Within DFT-PBEsol, BaSeI (Immm) (cell parameters taken from BaTeI) is found to have a calculated VBM–CBM gap of 1.91 eV.